Computed values

| Formula | Space group | System | Theory | Remark | Result |
|---|---|---|---|---|---|
| wurtzite AlN | No. 186 | B at the Al position complexed with Y at the Al position, charge +1, spin 1/2, about Cs symmetry, nucleus: N with 1 B at 1.46 Å, 2 Al at 1.91 to 1.92 Å and 1 Y at 2.22 Å, 3.31 Å from the atom with the most spin | r2SCAN on HSE06 geometries | in a test radical the isotropic part was over 25% off the all-electron value | ¹⁴N Fermi contact hyperfine constant 1.37 MHz; ¹⁴N anisotropic hyperfine constant b (A∥ = a + 2b) 1.35 MHz |
| BN | F-43m | Mn on B's site, charge -1, spin 5/2, about Td symmetry, nucleus: N with 4 B at 1.54 to 1.57 Å, 3.99 Å from the atom with the most spin, mean of 12 alike | HSE06 | - | ¹⁴N Fermi contact hyperfine constant 0.88 MHz; ¹⁴N anisotropic hyperfine constant b (A∥ = a + 2b) 0.15 MHz; ¹⁴N NQCC -0.54 MHz; asymmetry parameter η 0.02; spin-up minus spin-down electron count in the atom's Voronoi cell 0.007 electrons; integrated s spin density inside the atomic PAW sphere 0.001 electrons |